First-principles data

Q: What does LDA on r2SCAN+rVV10 geometries give for an unsupported (010) nanosheet comprising 6 cationic layers of orthorhombic Pca21-ZrO₂ (polar axis c, 2×1 cell, bare, doped with 1 La for Zr and 1 interstitial H per 54 Å² cell, dopants in the middle layers) (remark: not checked against measurements; the doped film is only metastable)?
A: The dopant formation energy with H₂O and hexagonal La₂O₃ as sources and monoclinic ZrO₂ as sink is -0.706 eV per La and the vacuum-level step change abs(ΔE_vac(doped) − ΔE_vac(undoped)) is 0.52 eV.

Q: What does rev-vdW-DF2//r2SCAN+rVV10 give for the reaction 1/2 Br2(g) → Br(surface) on Br-covered W(110) at a coverage of 10.6 Br atoms/nm², starting from the clean surface (0.85 nm² slab cell) (remark: r2SCAN+rVV10 missed its lab check)?
A: The average reaction energy from zero to this coverage is -1.95 eV and the mean reaction energy between 7.1 nm⁻² and this coverage is -0.94 eV.

Task: estimate the hybrid DFT (HSE06) result for the (Ag_Zn–Va_Zn) defect complex in wurtzite zinc oxide (P6₃mc, #186) (total spin moment of 2 μB in the +1 charge state and 1 μB in the 0 charge state) (remark: the spin is unsure; from an extrapolated curve; such values missed their lab check).
Answer: structural relaxation energy of the q = +1 state from the atomic positions of the q = 0 state 0.59 eV and HR factor, q = +1, starting at the q = 0 geometry 22

Q: What does hybrid DFT (HSE06) give for Re on Si's site in beta-Si3N4 (P63/m) (charge +2, spin 1/2, about Cs symmetry, nucleus: Re with 4 N at 1.84 to 1.87 Å, part of the defect and with the most spin)?
A: The local spin population from Voronoi analysis is 0.662 electrons, the s-projected spin magnetization within the atom's PAW sphere is 0.008 electrons, the spin-up minus spin-down p occupation in the atom's PAW sphere is 0.004 electrons and the atomic d spin population ρ_d (PAW sphere) is 0.674 electrons.

Q: What does HISS give for Ir on Ga's site in zinc-blende GaP (F-43m) (net spin 0 μB at charge +2 and 1 μB at charge +1) (remark: this method missed its lab check)?
A: The transition level ε(+2/+1) measured from the VBM is 0.24 eV and the transition level ε(+2/+1) measured down from the CBM is 2.30 eV.

Q: What does rev-vdW-DF2 give for subsurface interstitial P under the Si/Ti-terminated Ti5Si3(0001) surface (2.1 P atoms/nm², most stable site 2.15 to 4.3 Å deep)?
A: The max. host atom displacement is 0.19 Å and the host strain energy E_strain is 0.37 eV.

Task: estimate the TASK on r2SCAN geometries result for InGaZnO4 (R3m) with P on 11.1% of the In sites (1.4×10²¹ cm⁻³) (crystal with Ga and Zn in separate layers, periodic array of neutral dopants, at the undoped r2SCAN lattice, site symmetry m, no spin-orbit coupling) (remark: not checked against measurements; another form is close in energy, and other methods may prefer it).
Answer: calculated gap between occupied and unoccupied bands of the doped supercell at the sampled k-points 1.616 eV

Task: estimate the DFT (r2SCAN) result for the (Si_C–Va_C) defect complex in 4H-silicon carbide (lowest-energy configuration for each charge state) (remark: not checked against measurements).
Answer: relaxation volume ΔV_rel of the +2 charge state, Fermi energy at the valence band edge 14.6 Å³, relaxation volume for q = +2, E_F at the CBM 15.4 Å³, formation energy shift per percent of tensile biaxial (001) strain, q = +2, at E_F = E_V -369 meV/%, strain sensitivity of the defect formation energy under [100] uniaxial tensile stress, signed minimum over orientations (q = +2, Fermi level at VBM) -206 meV/% and formation energy change per unit tensile strain under [100] uniaxial stress, highest value over orientations, q = +2, E_F at the valence band maximum -74 meV/%

Q: What does ωB97M-V/SMD//B3LYP-D4 give for the aqueous cleavage of the Ga-O bond of Ga(OH)2(H2O)-OZn(OH)(H2O)2 (a cluster model of an oxide of In, Ga, Zn or Sn, such as IGZO or ITO) by HF with H3O⁺ (pathway with the new ligand coordinating to the metal first, 3 additional explicit waters, preformed etchant complex at 1 mol/L) (remark: this method missed its lab check; includes the metal's uptake of water; the metal may hold too few waters; forms with a further bridge, which can be much lower, were left out)?
A: The ΔG_RC relative to isolated reactants (T = 25 °C) is -87.1 kJ mol⁻¹, the relative Gibbs energy of TS1 (Ga-F formation, 25 °C, separated reactants taken as zero) is -58.9 kJ mol⁻¹ and the G(TS2) − ΣG(isolated reactants) for Ga–O bond breaking with 2 H transfers at 25 °C is -51.5 kJ mol⁻¹.

Task: estimate the DFT (r2SCAN) result for cation–anion codoped Pca2₁ HfO₂ (Al on 3.12% of cation sites, H on 1.56% of anion sites) (zero stress, single Hf₃₁AlO₆₃H SQS, homogeneous polarization switching via the tetragonal phase) (remark: the same calculation in r2SCAN+rVV10 missed its lab check; the tetragonal structure is distorted; real films switch at far lower fields).
Answer: forward-switching intrinsic E_c, from the steepest gradient of the energy–polarization path 18.8 MV/cm and backward-switching intrinsic E_c, from the steepest gradient of the energy–polarization path 16.1 MV/cm

Q: What does HSE06 on r2SCAN geometries give for an O atom (bonded to 1 In, 1 Ga and 1 Zn; 3.53 Å from the defect) at an O vacancy with one H 3.7 Å away (charge -1; as H on metal; the missing O was bonded to 1 In, 1 Ga and 1 Zn; the metals nearest to the vacant site are In at 2.2 Å, In at 2.6 Å, Ga at 3.3 Å, Zn at 3.6 Å and Ga at 3.8 Å) in amorphous 2:1:1 indium-gallium-zinc oxide (remark: such values missed their lab check; a learned potential made the glass; it may ionize in a larger cell; metals trap two of the electrons, and in HSE06 such forms are almost never as stable as charge +1; includes a lasting rearrangement of the glass)?
A: The ¹⁷O quadrupole coupling C_Q (eQV_zz/h) is 4.51 MHz.

Task: estimate the ωB97M-V//r2SCAN+rVV10 result for the reaction O-Hf(NMe2)3* + OH → O-Hf(NMe2)2(OH)* + NMe2 (ligand's substitution by a radical; following O-H* + Hf(NMe2)4 → O-Hf(NMe2)3* + HNMe2; the grafted Hf is bonded to two O of the surface) on hydroxylated monoclinic HfO₂(1̄11) with 2.3 terminal and 2.3 bridging OH/nm² (in-plane supercell area 1.31 nm²) (remark: not checked against measurements).
Answer: energy change on going from the separated reactants to the separated products -1.74 eV

Task: estimate the TASK result for H interstitial close to the Si(111)/Si₃N₄ interface (site in a-Si₃N₄ at 5.4 Å from interface no. 1, bound to 1 N in the +1 state and to 1 Si in the -1 state) (remark: one site in one model; shallow levels aren't counted; its depth differs with its charge).
Answer: equilibrium trap charge state with E_F at E_v of Si 1 e and thermodynamically stable charge state for E_F at the Si CBM -1 e

Q: What does TASK give for interstitial-type In defect near the boundary of non-crystalline Al₂O₃ on non-crystalline InGa₃Zn₂O₈ (5.7 Å into the amorphous InGa3Zn2O8 from interface 2, bonded to 6 O at charge +3, bonded to 1 In + 3 O at charge +1) (remark: one site in one model; not converged with the cell's size; the same calculation in HSE06 missed its lab check)?
A: The effective U for charge state +2 is -0.70 eV.

Q: What does HISS give for the point defect Si_La in hexagonal lanthana (total magnetic moment 1 μB for q = 0 and 0 μB for q = -1, metastable configuration at q = 0) (remark: one charge is never the lowest (negative U))?
A: The ΔQ (0/-1) is 3.03 amu^½ Å and the maximum displacement of any atom between the q = 0 and q = -1 geometries is 0.30 Å.

Q: What does r2SCAN+rVV10 give for the reaction Mg(N2H4)* + 2 F* → Mg vacancy + MgF2(N2H4)(g) at a top Mg atom (originally bonded to 5 F) on MgF₂ (110) surface (1.58 nm² slab cell) (remark: not checked against measurements)?
A: The desorption energy of the etching product is 6.95 eV.

Q: What does r2SCAN ΔSCF give for a Ga atom (with a share of the trapped electrons; neighbours O at 1.90, 1.92 and 1.98 Å; nearest metal In at 2.69 Å; 2.34 Å from the defect) at interstitial H (charge -1; as a hydroxyl; nearest metals Ga at 2.3 Å, In at 2.5 Å, Ga at 2.5 Å, In at 2.6 Å and In at 2.9 Å) in amorphous In-Ga-Zn oxide (In:Ga:Zn = 3:2:1) (remark: not checked against measurements; a learned potential made the glass; metals trap two of the electrons, and in HSE06 such forms are almost never as stable as charge +1; includes a lasting rearrangement of the glass; without the cell's charged background, about 0.2 eV higher per unit of positive charge)?
A: The E_B(Ga 2p) − ⟨E_B(Ga 2p, defect-free film)⟩ is -0.42 eV.

Q: What does DFT (r2SCAN) give for an O atom (bonded to 1 In and 3 Zn; 3.44 Å from the defect) at an O vacancy (charge +2; the missing O was bonded to 2 Ga and 2 Zn; nearest metals Ga at 2.1 Å, Zn at 2.2 Å, Zn at 2.4 Å, Ga at 2.4 Å and Zn at 3.2 Å) in amorphous In-Ga-Zn oxide (In:Ga:Zn = 2:1:3) (remark: not checked against measurements; a learned potential made the glass; without the cell's charged background, about 0.2 eV higher per unit of positive charge; with the core hole its sign may differ)?
A: The O 1s XPS binding energy shift (initial-state approximation) referenced to the mean of all O sites in the defect-free film is 0.39 eV and the initial-state chemical shift of the O 1s XPS binding energy from the same atom's defect-free value is 0.22 eV.

Q: What does TASK give for an As vacancy with added F near the interface of Al₂O₃ on cation-terminated In₀.₅Ga₀.₅As(001) (7.9 Å from interface 1 into the In₀.₅Ga₀.₅As, whose upper (001) face is cation-terminated and abuts Al₂O₃) (remark: one site in one model; one charge is only metastable; the same calculation in HSE06 missed its lab check)?
A: The (+1/0) charge transition level above the VBM of In₀.₅Ga₀.₅As is -0.25 eV.

Q: What does PBEsol on r2SCAN geometries give for the neutral point defect Va_Hf in hafnium carbide (Fm3̄m, #225) (chemical potentials bounded by the elemental phases or spontaneous vacancy formation, competing compounds not considered) (remark: not checked against measurements; the vacancy reconstructs)?
A: The Hf-rich formation energy is 8.21 eV and the C-rich formation energy is 7.00 eV.

Q: What does DFT-PBEsol give for the band of the bend of OH bonded to Si (the highest in wavenumber of 3 such; one mode per cell) at the reacting site before the step O-H* + (O)2Hf(C5H5)(NMe2)* → (O)3Hf(C5H5)* + HNMe2 (earlier: HfCp(NMe2)3 binds at O-H and loses NMe2 as HNMe2, then the grafted group loses NMe2 as HNMe2 to another O-H) on amorphous SiO₂ with 4.1 OH/nm² (1.5 nm² per periodic cell) (remark: not checked against measurements; one small patch, and a learned potential made the glass; rough, from few k-points)?
A: The I_IR per cell (in-plane, x + y) is 82 km/mol.

Q: What does rev-vdW-DF2 give for CH2CHCHCH adsorbed on Ir(100) (remark: this method missed its lab check)?
A: The E_f (vs. CH₄(g), H₂(g)) is 2.07 eV.

Task: estimate the DFT (r2SCAN) result for the (C_S–Re_Mo) defect complex in molybdenite (molybdenum disulphide) (P6₃/mmc, #194) (2H polytype, at the measured lattice, charge +1, Cs symmetry, local vibrational mode: the 2nd highest of 3, mainly a stretch of Re-C).
Answer: proportion of the vibrational mode's kinetic energy localised on the carbon of the defect 0.94, mode KE fraction on one Re (2.00 Å from defect C) 0.02 and vibration angle of the defect's C atom with respect to the c-axis 70 deg

Q: What does HSE06+D3(BJ)//r2SCAN+rVV10 give for a lone ruthenium adatom on monolayer MoSe₂ (remark: the same calculation in r2SCAN+rVV10 missed its lab check on metal adatoms)?
A: The E_ads (vs. isolated atom, negative = bound) is -2.383 eV.